DFT results

We ran HISS on the N_O-H complex near the amorphous Al₂O₃/bixbyite In₂O₃(001) interface (in the bixbyite In₂O₃ region, d = 0.1 Å from interface 1) (remark: one site in one model; shallow levels aren't counted; the passivant doesn't stay bonded at the defect; includes a wider rearrangement of the stack) and found that its stable charge with the Fermi level at the VBM of bixbyite In2O3 is 4 e and its stable charge with the Fermi level at the CBM of bixbyite In2O3 is 0.00 e.